Formula; Symmetry; Case; Method; Result
BiSbTe3; P2/m; sheet, 1 layer; r2SCAN+D4; EA 4.15 eV
SiGe; Imm2; (010) surface, 5.9 Å film, hydrogen-capped; HSE06@PBE; EA 2.95 eV
C40 CrSi2; P6222; Re substituting for Cr, 1 in 9; SevenNet-l3i5 (machine-learned potential); substitutional energy 0.38 eV
Ba2ZnCdO2Se2; Pm; -; r2SCAN; average electron effective mass 0.35 mₑ
ordered Sc₀.₅Ga₀.₂₅Al₀.₂₅N(112̄0); No. 156; d_slab = 5.0 Å; PET-MAD-S 1.6 (machine-learned potential); surface formation energy 1.73 J m⁻²
Sc₅InAlN₇; No. 8; neutral Oᵢ defect, 28-atom simulation cell, with respect to the elemental phases; PBEsol; E_form 0.00 eV
half-Heusler YAuPb(110); -; d_slab = 11.9 Å; PBEsol; work function 3.97 eV
In₂GaSb₃; No. 156; Si_In defect (site 2 of 4), doped with 8.33% silicon; PBE; "cell parameter a 4.589 Å; unit cell dimension c 22.23 Å; mean dopant-site bond length (CN = 4) 2.652 Å; relative change in mean atomic volume -0.812 %"